First-principles data

Q: What does DFT (r2SCAN) give for ZrPt5As [P4/mmm]?
A: The As 4p orbital occupancy per atom is 3.5 and the arsenic 4p band centre (filled states only, Fermi level at zero) is -5.91 eV.

Task: estimate the DFT (r2SCAN) result for ordered CaZr<sub>0.5</sub>Ti<sub>0.5</sub>GeO<sub>5</sub> [P-1].
Answer: Ge 4p orbital occupancy per atom 1.0, centroid of the occupied Ge 4p PDOS (E<sub>VBM</sub> = 0) -3.90 eV, O 2p orbital occupancy per atom 5.0 and centroid of the occupied O 2p PDOS (E<sub>VBM</sub> = 0) -2.02 eV

Q: What does DFT (r2SCAN) give for RhZnSn [P4/nmm]?
A: The Sn 5p orbital occupancy per atom is 2.6 and the tin 5p band centre (filled states only, Fermi level at zero) is -3.64 eV.

Q: What does DFT (r2SCAN) give for SrCrRuP2 [I-4m2]?
A: The Cr 3d orbital occupancy per atom is 5.2, the chromium 3d band centre (filled states only, Fermi level at zero) is -2.35 eV, the Ru 4d orbital occupancy per atom is 7.5, the ruthenium 4d band centre (filled states only, Fermi level at zero) is -3.01 eV, the P 3p orbital occupancy per atom is 3.9 and the phosphorus 3p band centre (filled states only, Fermi level at zero) is -4.17 eV.